MN15 gives monoclinic CClO2Pb (C2/m, monoclinic) (+2% biaxial strain in the (010) plane, other dimensions held) a computed smallest direct gap of 6.239 eV.
PBEsol predicts that triclinic Ag2Cl3HgI (P1, triclinic) has a computed smallest direct gap of 1.302 eV.
PBEsol predicts that tetragonal Be2Hg2S5Zn (I-4m2, tetragonal) (-3.6% uniaxial strain along [110]) has a computed smallest direct gap of 0.926 eV.
GW (G0W0@PBEsol) gives YAuSSe (Cmm2) a computed smallest direct gap of 0.978 eV.
PBEsol gives monoclinic AsCa2O7V (Cm, monoclinic) (+0.5% uniaxial strain along [100]) a computed smallest direct gap of 3.701 eV.
HSE06+D3(BJ) predicts that ZnBiI (Cmcm) has a computed smallest direct gap of 0.519 eV.
r²SCAN+D3(BJ) predicts that monoclinic Br6ThZn (C2/m, monoclinic) has a computed smallest direct gap of 3.364 eV.
evGW0@PBEsol predicts that monoclinic Ga2S2Te (Cc, monoclinic) (-3% uniaxial strain along [100]) has a computed smallest direct gap of 2.900 eV.